- vacant O site near the interface between SiO₂ and relaxed Si₀.₂₅Ge₀.₇₅(001), distance to interface 1 = 0.0 Å, in a-SiO₂, Si coordination number 2: TASK (remark: one site in one model; one charge is only metastable; the same calculation in HSE06 missed its lab check) Fermi level position above the Si₀.₂₅Ge₀.₇₅ VBM where the stable charge state changes between 0 and -1 3.52 eV, Fermi level position above the Si₀.₂₅Ge₀.₇₅ VBM where the stable charge state changes between 0 and -2 2.35 eV, Fermi level position above the Si₀.₂₅Ge₀.₇₅ VBM where the stable charge state changes between -1 and -2 1.18 eV